Calculated properties

r2SCAN+rVV10 predicts that Bi4As2S3 (space group P-3m1) (elements: As and S) has a lowest As–S antisite pair formation energy of -0.07 eV.